rhombohedral WS$_{2}$, -2.4% biaxial strain in the (0001) plane; HSE06@PBE; calculated band gap 1.4 eV; vs experiment: unstrained WS2 (3R, R3m): optical gap = 2.07 eV
Al$_{3}$PAs$_{2}$ in Imm2, -1% uniaxial strain along [100]; PBE; lattice constant a 3.961 Å; lattice constant b 12.00 Å; lattice constant c 5.677 Å; density 3.222 g/cm³; mean distance to the nearest neighbour 2.415 Å; shortest distance from As to its first shell of neighbours 2.463 Å